Computed values

When a neutral gallium-on-phosphorus antisite (site 1 of 3) in ordered Ga0.5Al0.5P0.5Sb0.5 [P3m1, no. 156] (48-atom host supercell) is calculated with TM (remark: doubtful: the moment doesn't fit the electron count, so bands are partly filled on this k-mesh), the total magnetic moment per cell is 1.372 Bohr magnetons and the highest spin moment of any atom is 0.188 Bohr magnetons.